First-principles data

ferroelectric orthorhombic HfO2, Sc-F pair (Sc_Hf–F_O), charge +1, spin 1/2, on the O site with 3 Hf at a mean 2.10 Å, about C1 symmetry, nucleus: Hf with 7 O at 2.03 to 2.24 Å, 2.24 Å from the atom with the most spin by PBEsol on HSE06 geometries (remark: a lower, rearranged state exists; the electron may be partly the host's own) -> net spin on the atom (in its Voronoi cell) -0.009 electrons
4H-SiC [P6_3mc, #186], Ti-P pair (Ti_Si–P_C), 4H polytype, charge 0, spin 1/2, on the quasi-cubic site of C and the quasi-cubic site of Si, about Cs symmetry, nucleus: P with 3 Si at 2.15 to 2.16 Å and 1 Ti at 2.36 Å, part of the defect, 2.36 Å from the atom with the most spin by hybrid DFT (HSE06) (remark: not fully relaxed) -> net spin on the atom (in its Voronoi cell) 0.021 electrons, net s spin on the atom (in its PAW sphere) -0.003 electrons, net p spin on the atom (in its PAW sphere) -0.009 electrons, net d spin on the atom (in its PAW sphere) 0.011 electrons